Simulation summary

formula & symmetry & case & method & remark & result \\
\hline
rhombohedral MgAu4Zn2Al & R-3m & Pb replacing Al, site fraction 1/4 & DFT-r2SCAN & - & density of states within about 0.4 eV of the Fermi energy 0.254 states/eV per atom \\
tetragonal TiNb2 & I4/mmm & Zr replacing Ti, site fraction 1/9 & DFT-HSE06 & doubtful: the cell isn't fully relaxed & density of states within about 0.4 eV of the Fermi energy 1.129 states/eV per atom \\
triclinic Zr5TaAsN5 & P1 & pair in the far arrangement & DFT-HSE06 & - & density of states within about 0.4 eV of the Fermi energy 0.281 states/eV per atom \\
triclinic Y6As2SbBi3 & P-1 & neutral Y vacancy (next to 3 As and 3 Bi), 36-atom supercell & DFT-r2SCAN & - & density of states within about 0.4 eV of the Fermi energy 0.252 states/eV per atom \\
tetragonal TiVMo6 & P4/mmm & W replacing vanadium, site fraction 1/4 & r2SCAN+SOC & - & density of states within about 0.4 eV of the Fermi energy 0.587 states/eV per atom \\
Nb2FeB2 & P4/mbm & neutral B vacancy, 30-atom cell & SCAN+rVV10 & - & density of states within about 0.4 eV of the Fermi energy 0.436 states/eV per atom; electron spin polarization in an energy window around EF 12.53 %; total spin moment per cell 10.61 μ_B; largest single-site spin moment (m_max) 2.152 μ_B \\
cubic PuCo2 & Fd-3m & Ru replacing Co, site fraction 1/16 & DFT (LDA) & doubtful & density of states within about 0.4 eV of the Fermi energy 2.328 states/eV per atom; electron spin polarization in an energy window around EF 68.10 %; total spin moment per cell 27.43 μ_B; largest single-site spin moment (m_max) 4.341 μ_B \\
trigonal Hf3Zr3NiBi2 & P31m & neutral Hf vacancy, 27-atom supercell & DFT-r2SCAN & - & density of states within about 0.4 eV of the Fermi energy 0.741 states/eV per atom \\
orthorhombic SiC & Imm2 & neutral C vacancy (site 2 of 3), 30-atom supercell & AM05 & - & density of states within about 0.4 eV of the Fermi energy 0.139 states/eV per atom \\
rhombohedral Mg4AuSn & R-3m & neutral interstitial O atom, 24-atom supercell & DFT-r2SCAN & - & density of states within about 0.4 eV of the Fermi energy 0.364 states/eV per atom \\
cubic La3CrO & Pm-3m & - & DFT-PBEsol & - & density of states within about 0.4 eV of the Fermi energy 1.006 states/eV per atom; electron spin polarization in an energy window around EF 7.65 %; GH 24.95 GPa; Young's modulus (Voigt–Reuss–Hill average) 66.41 GPa; elastic stiffness constant C11 110.4 GPa; elastic stiffness constant C12 42.94 GPa \\
monoclinic ordered PtSSe0.5Te0.5 & P2/m & neutral S-on-Se antisite defect, 24-atom supercell & DFT-HSE06 & - & density of states within about 0.4 eV of the Fermi energy 0.081 states/eV per atom \\